Simulation summary

[r2SCAN+rVV10] Ge(100)-(2×1):H,OH with one of each on every dimer and all OH along the same edge of the row, N atom (in C8H25HfN4; bonded to 2 C and Hf; one of 2 alike) of reacted Hf(NMe2)4 (turned into C8H26HfN4O (with H2O from the slab, on Ge and O)), surface coverage 0.78 nm⁻² (remark: other products may be lower): N-C bond distance = 1.45 angstrom, N-Hf bond distance = 2.12 angstrom, Δz above the uppermost heavy atom of the adsorbate-free surface = 2.3 angstrom
[r2SCAN+rVV10] pristine platinum (111) substrate, N atom (in C2H6N; bonded to 2 C, and to 2 Pt of the surface) of the adsorbed product of the step Ti(NMe2)4 → Ti(NMe2)3* + NMe2*, surface coverage 0.94 nm⁻² (remark: the program warned about the relaxation's electronic state; the product may have lower forms): N-C bond distance = 1.47 angstrom, shortest N(adsorbate)–Pt(surface) bond length = 2.09 angstrom, max. N-Pt bond length (adsorbate-substrate) = 2.18 angstrom, Δz above the uppermost heavy atom of the adsorbate-free surface = 1.8 angstrom
[r2SCAN+rVV10] wurtzite ZnO(10-10) fluorinated to 11.9 F/nm², N atom (bonded to 2 C and Si, and to Zn of the surface) of intact adsorbed SiMe3(NMe2), surface coverage 0.75 nm⁻² (remark: the surface is metastable, as it has a lower form; a bond of the surface opens): N-C bond distance = 1.49 angstrom, N-Si bond distance = 1.83 angstrom, N–Zn bond length to the surface = 2.02 angstrom, Δz above the uppermost heavy atom of the adsorbate-free surface = 1.9 angstrom
[r2SCAN+rVV10] pristine ruthenium (0001) substrate, N atom (bonded to 2 C and Hf) of intact adsorbed Hf(NEt2)4, surface coverage 0.63 nm⁻²: N-C bond distance = 1.46 angstrom, N-Hf bond distance = 2.13 angstrom, Δz above the uppermost heavy atom of the adsorbate-free surface = 4.7 angstrom